At the DFT (PBEsol) level, a substitutional B impurity at the P site in zinc-blende InP (charge q = 0, 2S = 2) (remark: rough, as its electronic state depends on the k-points; sensitive to a small gap between the defect's levels) shows a B self-force constant along the softest principal axis of 7.8 eV/Å², an on-site force constant of B along the intermediate principal axis of 7.8 eV/Å² and an on-site IFC of B (stiffest axis) of 10.9 eV/Å².